First-principles data

1. breaking of the Si-N bond of the SiN_x model cluster Si(NH₂)₃-NHSi(OH)₃ by the HF/H₃O⁺ pair in water, 3 further explicit waters, etchant at 1 mol/L, its parts already together, associative path: LC-ωPBE-D3(BJ)/SMD//B3LYP-D4 (remark: this method missed its lab check) Gibbs free energy of the reactant complex relative to the separated reactants at 25 °C -38.4 kJ mol⁻¹, G_rel of the 1st TS (forming Si–F bond, 25 °C, zero at separated reactants) -30.1 kJ mol⁻¹, Gibbs energy change from the separated reactants to the first intermediate (adduct) at 25 °C -118.7 kJ mol⁻¹, ΔG‡(TS2) with respect to the separated reactants for Si–O bond formation at 25 °C -66.6 kJ mol⁻¹, free energy of intermediate 2 (an adduct) with respect to the isolated reactants at 25 °C -79.6 kJ mol⁻¹, G_rel of the 3rd intermediate (adduct, T = 25 °C, zero at isolated reactants) -98.7 kJ mol⁻¹
2. adsorbed TiCl₄ on bare Al(111), coverage 0.91 per nm², intact: r2SCAN+rVV10 adsorption-induced work function change 0.83 eV
3. hafnium nickel phosphide HfNiP (space group Pnma), r2SCAN structure, axes b < a < c: r2SCAN meta-GGA average carrier speed at the Fermi level 3.15 ×10⁵ m/s
4. gas-phase reaction Ge(nPr)Cl3 → GeCl3 + nPr: ωB97M-V//PBE0-D3(BJ) reaction enthalpy for bond cleavage at 298 K 318.9 kJ mol⁻¹, ΔG_r at 298 K and 1 bar 261 kJ mol⁻¹, ΔG_r at 500 K and 1 bar 220 kJ mol⁻¹, ΔG_r at 700 K and 1 bar 179 kJ mol⁻¹
5. diamond cubic elemental silicon, Wᵢ, charge +1, spin 1/2, about C3v symmetry, nucleus: W with 10 Si at 2.43 to 2.79 Å, part of the defect and with the most spin: HSE06 hybrid DFT (remark: transition-metal guests' couplings missed their lab check; sensitive to the k-mesh; much of the isotropic part may be the PAW potential's error; the PAW potential made test molecules' isotropic parts too large; rough, as it's sensitive to the k-mesh; the orbital term is left out, and may be large; the isotropic part lacks core polarization; in a test radical the isotropic part was over 25% off the all-electron value) isotropic component of the ¹⁸³W hyperfine interaction -40.7 MHz
6. Si–Si bond cleavage by water in the Si cluster model Si(SiH₃)F₂-SiH₃ in the aqueous phase, 3 further explicit waters, in pure water, associative path: r2SCAN-D4/SMD//B3LYP-D4 (remark: this method missed its lab check; in ωB97M-V/SMD it lies below a neighboring minimum, so is no barrier from that side) ΔG(separated reactants → TS3) at 25 °C with 3 H transfers in TS3 48.1 kJ mol⁻¹
7. pristine α-Al₂O₃(0001), F atom (in F5Mo; bonded to Mo; one of 2 alike) of the adsorbed product of the step MoF6 → MoF5* + F*, coverage 0.73 per nm²: r2SCAN on r2SCAN+rVV10 geometries (remark: the product may have lower forms) ground-state q_Bader(F) -0.51 e, range (max − min) of F 1s shifts over like atoms in the initial-state approximation 0.11 eV
8. a-Si₃N₄ surface bearing 4.3 NH₂ groups and 4.3 NH groups per nm², reaction N-H* + Hf(OiPr)4 → N-Hf(OiPr)3* + iPrOH (Hf(OiPr)4 = tetraisopropoxohafnium) at a full inhibitor layer of acetic acid (bound by AcOH + NH2* → C2H3O2* + NH3; 4.3 per nm²), less one molecule per cell,, 1.16 nm² cell: rev-vdW-DF2//r2SCAN+rVV10 (remark: not checked against measurements; its edge-sharing tetrahedra may be unusually reactive; one patch of a glass that a learned potential made; the slab has a lower form) TS energy relative to separated reactants 0.06 eV, inhibitor-induced shift in transition-state energy (inhibited minus uninhibited surface, each at its best site) 0.93 eV, reaction energy from the separated reactants to the adsorbed products -0.24 eV, overall reaction energy, separated reactants to separated products -0.25 eV
9. tetragonal (P42/nmc) ZrO2 with In on 3.12% of the cation sites and Nb on 3.12% of the cation sites, stress-free, one quasi-random Zr30InNbO64 cell: HSE06 hybrid DFT (remark: not checked against measurements) calculated E_gap (counting any defect levels) 5.1 eV
10. adatom of silicon on the CrB-type CaSi(001) surface terminated by both Ca and Si atoms, ideal cut: r2SCAN + transition-state theory with r2SCAN vibrations (remark: this method missed its lab check on pure metals' adatoms; a lower path may exist; uses lower magnetic states in which it wasn't relaxed; this ideal face wouldn't be stable in equilibrium) log10 of the defect diffusivity perpendicular to [100] in cm²/s at 300 °C -16.5, lg(δD) for surface mass transport, δD in cm³/s, T = 100 °C, across [100], stoichiometric crystal -35.5, lg(δD) for surface mass transport, δD in cm³/s, T = 300 °C, across [100], stoichiometric crystal -26.0, lg(δD) for surface mass transport, δD in cm³/s, T = 400 °C, across [100], stoichiometric crystal -23.4
11. Lu-doped polar orthorhombic HfO₂ (Pca2₁) with Lu on 18.8% of cation sites and charge-compensating vacancies on 4.69% of O sites, stress-free, one quasi-random Hf26Lu6O61 cell, lowest unconstrained path found for polarization reversal in 32 formula units: r2SCAN meta-GGA (remark: not checked against measurements; the polar phase is strongly distorted; a more distorted form of the stress-free polar phase is lower) ferroelectric switching energy barrier 63.5 meV per formula unit
12. atomic silicon adsorbed on molybdenum (110) with bromine preadsorbed at 6.2 atoms/nm², 1.12 nm² cell: RPBE//rev-vdW-DF2 (remark: the same calculation in rev-vdW-DF2 missed its lab check on clean surfaces) formation energy referenced to gas-phase SiH₄ and H₂ -0.11 eV, coverage-induced change in adsorption energy from the clean surface (positive if weaker) 0.78 eV
13. CH₂CH* -> C₂H₂* + H* on PtSi(011) with Si termination, in the b < a < c setting: harmonic transition-state theory on RPBE//rev-vdW-DF2 log10 of the forward rate constant in s⁻¹ at 200 °C -4.1, log10 of the forward rate constant in s⁻¹ at 300 °C -1.3, log10 of the forward rate constant in s⁻¹ at 400 °C 0.7, common logarithm of the rate constant of the back reaction in s⁻¹ per site, at 300 °C and unit coverages -1.1
14. pristine Ru(0001), N atom (bonded to N) of intact adsorbed N2, coverage 0.99 per nm²: r2SCAN on r2SCAN+rVV10 geometries ground-state q_Bader(N) 0.33 e, Bader atomic charge q(N) in the core-hole final state, hole charge counted -0.65 e, number of electrons gained by the adsorbate on core-hole formation from Bader analysis, which overestimates the charge transfer 1.01
15. Fe_4 cluster on the clean m-HfO₂(1̄11) surface, lowest form found, unreacted with the surface: r2SCAN+rVV10 (remark: this method missed its lab check; rests on an intact structure that is metastable against reacting with the surface) energy per atom to break the cluster up completely into isolated adatoms on the surface 0.96 eV, detachment energy of one atom to an isolated adatom 1.40 eV
16. gaseous WH2F4, name: tetrafluorodihydridotungsten: ωB97M-V//ωB97X-D3(BJ) H 1s component of the MO emptied upon vertical ionization 36 %, F 2p component of the MO emptied upon vertical ionization 32 %, W 5d component of the MO emptied upon vertical ionization 29 %, r_rms of the orbital vacated on vertical ionisation 1.6 Å
17. the asymmetric 77° grain boundary (3 -1 0)/(1 1 0) in δ-Ni2Si: PBEsol + Landauer transport (remark: the same calculation in r2SCAN missed its lab check on pure metals' clean boundaries; may depend on the cell's size; may not be converged) specific resistance 1.45 fΩ m², average electron reflection coefficient, incident from the (3 1̄ 0) grain 48.3 %, average electron reflection coefficient, incident from the (1 1 0) grain 50.6 %, Landauer–Büttiker conductance per unit area 0.3407 ×10¹⁵ S/m²
18. isolated system of one neutral phosphorus atom and one neutral thallium atom, lowest electronic state found, spin-unrestricted: scalar-relativistic r2SCAN net number of unpaired electrons at 0.25 Å 2, net number of unpaired electrons at 0.3 Å 0.00, net number of unpaired electrons at 0.35 Å 0.00, net number of unpaired electrons at 0.4 Å 2, net number of unpaired electrons at 0.45 Å 2, net number of unpaired electrons at 0.5 Å 2
19. SiO + Cl⁺ + 2e⁻ channel in the electron ionization of gas-phase SiOCl: PBE0-D3(BJ)//ωB97X-D3(BJ) (remark: not checked against measurements) reaction threshold energy from thermochemistry at 0 K 15.05 eV
20. gallium(III) arsenide, Br replacing As, q = +2: HSE06 hybrid DFT Br self-force constant (same in all directions) 2.7 eV/Å²
21. zinc blende GaN co-doped with 4.17% Mg and 4.17% Si on the cation sites, stress-free, one quasi-random Ga44Mg2Si2N48 cell: r2SCAN+rVV10 (remark: not checked against measurements) E − E_wz 21.2 meV per formula unit
22. gas-phase bond cleavage in AlFCl₂⁻ yielding AlCl₂ + F⁻: ωB97M-V//ωB97X-D3(BJ) (remark: not checked against measurements) E_diss at 0 K 4.40 eV
23. (101) surface of α-cristobalite SiO₂ with 4.9 Si–H bonds per nm², reaction BuSH → SBu* + H* (by S-H scission, opening one of the surface's Si-O bonds; BuSH = butanethiol), 1.63 nm² cell: ωB97M-V//r2SCAN+rVV10 (remark: r2SCAN+rVV10 missed its lab check on barriers) activation barrier relative to the adsorbed state 1.90 eV, TS energy relative to separated reactants 1.43 eV
24. gaseous Ir(dmae)2, name: bis(2-dimethylaminoethoxo)iridium: ωB97M-V//ωB97X-D3(BJ) (remark: spin-contaminated) Ir 5d component of the MO emptied upon vertical ionization 68 %, O 2p component of the MO emptied upon vertical ionization 27 %, r_rms of the orbital vacated on vertical ionisation 1.5 Å